DFT results

formula & symmetry & method & remark & net moment [μB per atom] \\
\hline
HfO(C$_2$O$_4$) & #52 & r2SCAN+rVV10 & - & 0.00 \\
Al$_3$Si$_4$Sb$_3$ & #7 & r2SCAN+rVV10 & - & 0.00 \\
NiRe$_2$O$_8$ & #164 & r2SCAN+U & the magnetic order is undecided & 0.18 \\
Tl2WO6 & P321 & r2SCAN+rVV10 & - & 0.00 \\
Li$_2$SrCr$_2$Se$_5$ & #13 & r2SCAN meta-GGA & the magnetic order is undecided & 0.60 \\
La$_2$AlSe$_5$ & #8 & r2SCAN+rVV10 & - & 0.00 \\
MgMoF8 & P4/mcc & r2SCAN+rVV10 & - & 0.00 \\
Li$_3$MnO$_2$F$_2$ & #9 & r2SCAN+U & - & 0.00 \\
Ti$_4$Ru$_3$Cu$_3$ & #11 & r2SCAN meta-GGA & - & 0.00 \\
AgCuRhTiO$_4$ & #6 & r2SCAN+U & - & 0.00 \\
Pd$_4$Hg$_5$Te & #115 & r2SCAN+rVV10 & - & 0.00 \\
Al$_6$Ge & #225 & r2SCAN meta-GGA & - & 0.00 \\